Q: What does DFT (PBEsol) give for the cadmium magnesium zinc oxide CdMgZnO₃ (P1)?
A: The hole conductivity effective mass (directional harmonic mean) is 0.667 m_0 and the CdZn₂O₃–CdMg₂O₃ mixing energy (R3 endmembers as reference) is -1.611 meV per atom.

Task: estimate the DFT (PBE) result for Zn₄Te₃Se (P4̄3m).
Answer: hole conductivity effective mass (directional harmonic mean) 0.179 m_0, shear modulus (VRH average) 23.49 GPa, aggregate Young's modulus Y (VRH) 60.19 GPa, maximum zone-centre vibrational frequency of the computational cell 177.4 cm⁻¹ and ZnTe–ZnSe mixing energy (F4̄3m endmembers as reference) 15.82 meV per atom

Q: What does LAK give for YInAl10N12 (P-1) (remark: doubtful)?
A: The hole conductivity effective mass (directional harmonic mean) is 0.657 m_0.

Q: What does DFT (PBE) give for ZrGeO₄ (Cmmm)?
A: The hole conductivity effective mass (directional harmonic mean) is 1.739 m_0.

Task: estimate the DFT (LDA) result for the aluminum indium gallium arsenide AlInGa₄As₆ (Cm).
Answer: hole conductivity effective mass (directional harmonic mean) 0.081 m_0 and maximum zone-centre vibrational frequency of the computational cell 356.4 cm⁻¹

Task: estimate the DFT (r2SCAN) result for a sheet of BiSbSeTe₂ (Pm) (2 ML) (remark: doubtful).
Answer: hole conductivity effective mass (directional harmonic mean) 1.865 m_0

Task: estimate the r2SCAN+D3(BJ) result for the hafnium zirconium bromide HfZrBr₈ (P2) (remark: doubtful).
Answer: hole conductivity effective mass (directional harmonic mean) 1.386 m_0

Q: What does PBE+D3(BJ) give for In₃Se₂S (Cm)?
A: The hole conductivity effective mass (directional harmonic mean) is 0.158 m_0.

Q: What does DFT (PBEsol) give for the magnesium cadmium mercury selenide MgCd₄HgSe₆ (Cm)?
A: The hole conductivity effective mass (directional harmonic mean) is 0.178 m_0.

Q: What does DFT (PBE) give for In₃AlGa₂P₅As (P1)?
A: The hole conductivity effective mass (directional harmonic mean) is 0.158 m_0 and the In₃Ga₃P₅As–In₃Al₃P₅As mixing energy (Cm endmembers as reference) is 0.766 meV per atom.

Q: What does PBE+D3(BJ) give for a sheet of W₂MoS₅Te (Cm) (2 ML)?
A: The hole conductivity effective mass (directional harmonic mean) is 1.354 m_0.

Task: estimate the LAK result for In₄P₃Sb (P4̄3m).
Answer: hole conductivity effective mass (directional harmonic mean) 0.132 m_0

Task: estimate the PBE+D4 result for Ga₂Se₂S (P1).
Answer: hole conductivity effective mass (directional harmonic mean) 0.369 m_0

Task: estimate the PBE+D3 result for a sheet of Sn₂S₃Se (Cm) (2 ML) (remark: doubtful).
Answer: hole conductivity effective mass (directional harmonic mean) 0.458 m_0

Q: What does DFT (LDA) give for a sheet of SnGeSSe (Pmc21) (3 layers)?
A: The hole conductivity effective mass (directional harmonic mean) is 0.546 m_0.

Task: estimate the rev-vdW-DF2 result for beta-MgCl2 (P-3m1).
Answer: hole conductivity effective mass (directional harmonic mean) 1.186 m_0

Task: estimate the revPBE result for SiGe₃O₈ (C2).
Answer: hole conductivity effective mass (directional harmonic mean) 2.721 m_0

Task: estimate the WC result for Zn4SnGeSi2N8 (P1).
Answer: hole conductivity effective mass (directional harmonic mean) 0.622 m_0 and Zn₂GeSiN₄–Zn₂SnSiN₄ mixing energy (Pc endmembers as reference) 1.018 meV per atom

Task: estimate the DFT (PBE) result for the barium strontium hafnium oxide BaSrHf₂O₆ (Cmcm) (remark: doubtful).
Answer: hole conductivity effective mass (directional harmonic mean) 2.013 m_0

Task: estimate the DFT (PBEsol) result for the sodium copper palladium fluoride Na₄CuPdF₈ (P1̄) (remark: doubtful).
Answer: hole conductivity effective mass (directional harmonic mean) 2.508 m_0

Q: What does DFT (PBE) give for Li4SiCPN3 (Amm2) (remark: doubtful)?
A: The hole conductivity effective mass (directional harmonic mean) is 0.927 m_0.

Q: What does SCAN give for a sheet of GaTeCl (Pnnm) (2 ML)?
A: The hole conductivity effective mass (directional harmonic mean) is 0.315 m_0.

Task: estimate the DFT (PBEsol) result for KYCdAs2 (Cmc21).
Answer: hole conductivity effective mass (directional harmonic mean) 0.362 m_0

Task: estimate the PBE+D3 result for a sheet of BiSbS2I2 (Pmn21) (2 layers) (remark: doubtful).
Answer: hole conductivity effective mass (directional harmonic mean) 1.136 m_0

Q: What does DFT (LDA) give for the scandium indium nitride Sc₄InN₅ (C2/m)?
A: The hole conductivity effective mass (directional harmonic mean) is 0.506 m_0.

Task: estimate the AM05 result for RbNa3F4 (Pm-3m) (remark: doubtful).
Answer: hole conductivity effective mass (directional harmonic mean) 1.562 m_0

Task: estimate the DFT (PBEsol) result for a sheet of Pb8SeS7.
Answer: hole conductivity effective mass (directional harmonic mean) 0.151 m_0

Q: What does DFT (PBE) give for Zn₅S₄Te (I4̄m2)?
A: The hole conductivity effective mass (directional harmonic mean) is 0.471 m_0, the shear modulus (VRH average) is 29.85 GPa, the aggregate Young's modulus Y (VRH) is 77.55 GPa, the elastic stiffness coefficient c11 is 114.5 GPa and the elastic stiffness coefficient c12 is 29.17 GPa.

Q: What does DFT (PBE) give for the magnesium cadmium oxide Mg₄CdO₅ (Immm)?
A: The hole conductivity effective mass (directional harmonic mean) is 1.849 m_0, the shear modulus (VRH average) is 90.36 GPa, the aggregate Young's modulus Y (VRH) is 224.4 GPa, the VRH Poisson's ratio is 0.242 and the speed of sound (longitudinal, polycrystalline) is 7.616 km/s.

Task: estimate the DFT (r2SCAN) result for Na₃LiC₂O₆ (Cm) (remark: doubtful: the cell isn't fully relaxed).
Answer: hole conductivity effective mass (directional harmonic mean) 2.976 m_0 and Na₂CO₃–Li₂CO₃ mixing energy (C2/m endmembers as reference) 26.09 meV per atom

Task: estimate the optB86b-vdW result for Mg₂SnSiN₄ (Pc) (remark: doubtful).
Answer: hole conductivity effective mass (directional harmonic mean) 1.986 m_0

Q: What does DFT (PBE) give for the lanthanum hafnium titanium oxide La₂HfTiO₇ (Imma) (remark: doubtful)?
A: The hole conductivity effective mass (directional harmonic mean) is 0.682 m_0.